Simulation summary

Ba₃B₂Se₆ (C2/m, #12)
functional: r²SCAN+rVV10 shifted to the HSE06 gap
theoretical onset above band gap: 0.15 eV
onset of direct absorption at 10 per μm: 3.38 eV
direct absorption at 589 nm: 0.00 per μm
efficiency of an ideal solar cell 0.5 μm thick by direct absorption: 7.7 %

Fe₃CrW₂ (R-3m, #166)
functional: DFT (r2SCAN)
states at the Fermi level per eV per atom of its element (W 5d): 1.32
states at the Fermi level per eV per atom of its element (Cr 3d): 1.31
states at the Fermi level per eV per atom of its element (Fe 3d): 1.06